Calculated properties

r2SCAN ΔSCF on HSE06 geometries gives an Al atom (bonded to 4 O at 1.85 to 1.93 Å; 1.7 Å from the defect's centre; 4.1 Å into the amorphous Al2O3 from the interface) at an O vacancy (charge 0; 4.4 Å into the amorphous Al2O3 from the interface) in a stack of amorphous Al2O3 film on a β-Ga2O3(-201) substrate (remark: atoms' shifts narrowly missed their lab check; one small model of the interface; the glass has partly ordered; the frozen core made Al's shifts 12% off in test molecules) an Al 2p core-electron binding energy shift (ΔCEBE), zeroed at the interior average of the amorphous Al2O3 film without the defect of -1.01 eV.
PBEsol ΔSCF on HSE06 geometries predicts that an Al atom (bonded to 1 F at 1.76 Å and 4 O at 1.78 to 2.03 Å; bonded to the added F; 0.7 Å into the amorphous Al2O3 from the interface) at an O vacancy with added H and F (charge +2; 0.6 Å into the amorphous InGaZnO4 from the interface) in a stack of all-amorphous Al2O3-on-InGaZnO4 stack (remark: atoms' shifts narrowly missed their lab check; one small model of the interface; includes a wider rearrangement of the stack; an unsure alignment; the frozen core made Al's shifts 12% off in test molecules) has an Al 2p chemical shift relative to the same atom in the absence of the defect of 0.97 eV, an Al 2p binding-energy shift excluding final-state screening, vs. the same atom with no defect of 0.92 eV and a final-state (screening) contribution to the Al 2p binding energy shift relative to the same atom in the defect-free structure of 0.05 eV.